Computed values

NaZnIrH6 [F-43m]
functional: RPA@r²SCAN
formation energy: -0.1 eV per atom

Sr5Mg [P4/mmm], on the lattice of Ca5Mg
functional: r²SCAN
electronic DOS in a window of about ±0.2 eV centered on the Fermi energy: 0.998 states/eV per atom
directionally averaged bare plasma frequency: 2.238 eV
intraband plasma energy for polarisation parallel to the basal plane: 2.536 eV
c-axis Drude plasma frequency: 1.472 eV
⟨ρλ⟩ (orientational average): 36.12 10⁻¹⁶ Ω m²
in-plane ρλ product: 29.84 10⁻¹⁶ Ω m²

LaYCu2Al6 [Amm2, #38], in the unit cell of LaYCu2In6
functional: r²SCAN+SOC
calculated energy gap: 0.0 eV

TaIrGe [F-43m, #216], (110) plane strained biaxially by +2%
functional: GGA-PBEsol
calculated smallest valence-to-conduction band gap at the same k-point: 1.325 eV

AuBiIn [F-43m, #216]
functional: HSE
calculated energy gap: 0.0 eV

TaVWRu [P4mm, #99]
functional: MS0
electronic DOS in a window of about ±0.2 eV centered on the Fermi energy: 0.385 states/eV per atom
average Fermi velocity: 3.699 10⁵ m/s

CaAl2TiO6 [R3, #146]
functional: r²SCAN
remark: without LO-TO splitting
highest Γ-point phonon frequency: 768 cm^-1

ordered AuIn0.5Ga0.5SeTe [C2, #5]
functional: HSE
calculated energy gap: 0.6 eV

4H-Ge [P63/mmc, #194], (11-20) plane strained biaxially by +3.6%
functional: GGA-PBEsol
energy difference ΔE with respect to the unstrained lattice: 26.86 meV atom⁻¹
average in-plane normal stress (+ tensile, − compressive): 4.564 GPa

Bi2SSeTe [P21/m, #11]
functional: r²SCAN+D3(BJ)
calculated smallest valence-to-conduction band gap at the same k-point: 0.858 eV

NaCaCdBi [F-43m, #216]
functional: GGA-PBEsol
volume per atom: 27 Å3/atom

InAl2N3 [P3m1], at 3 GPa
functional: r²SCAN
ΔV/V0: -1.598 %

Cu3Te2 [P4mm, #99]
functional: r²SCAN
volume per atom: 20 Å3/atom

Sr2Ag2Al [Immm, #71]
functional: HSE12s
volume per atom: 28 Å3/atom

TiSiO4 [Pmc21, #26]
functional: SCAN
remark: doubtful: it includes the strain energy of another functional's geometry
formation energy: -3.1 eV per atom

zinc blende AlP, (110) plane strained biaxially by +0.5%
functional: r²SCANh
volume per atom: 21 Å3/atom

Zr3Ti3AgIn [R3, #146]
functional: DFT-LDA
formation energy: -0.1 eV per atom

InBiO3 [R-3, #148]
functional: r²SCAN
mass density: 8.617 g cm⁻³
average nearest-neighbor distance: 2.188 Å
cell length a: 5.831 Å
c: 14.60 Å
mean distance d_avg of the 6 nearest atoms from the In site: 2.208 Å

La3AuS6 [P-1, #2]
functional: HSE
volume per atom: 26 Å3/atom

ordered BCl1.5I1.5 [P-6, #174], at p = 0.5 GPa
functional: HSE06+BSE
EB of the lowest-lying direct exciton: 2.087 eV
first bright exciton energy EX: 2.847 eV

Al3BN2P2 [P-4m2]
functional: PET-OMAD-S (machine-learned potential)
formation energy: -0.8 eV per atom

HfOsIrAl [F-43m]
functional: GGA-PBEsol
Hill-averaged Poisson ratio: 0.274
longitudinal sound velocity vl (polycrystalline): 5.095 km/s
transverse elastic wave velocity in the polycrystal: 2.844 km/s
Debye temperature from elastic constants: 380.1 K

MnP-type PtGe
functional: HSE
remark: without LO-TO splitting
highest Γ-point phonon frequency: 259 cm^-1

Pt5Ag3 [R-3m, #166]
functional: GGA-PBEsol
elastic tensor component C33: 329.3 GPa
elastic tensor component C44: 51.14 GPa
Hill-averaged Poisson ratio: 0.349
longitudinal sound velocity vl (polycrystalline): 4.271 km/s
transverse elastic wave velocity in the polycrystal: 2.059 km/s
Debye temperature from elastic constants: 276.7 K